Computed values

Compound	Symmetry	Functional	Superconducting transition temperature from anisotropic Eliashberg theory [K]	measured
YCa2Te3	P4/nmm, no. 129	anisotropic Eliashberg theory in PBEsol	1.5	-
LuNi2B2C	I4/mmm	anisotropic Eliashberg theory in PBEsol	13.9	superconducting temperature = 16.6 K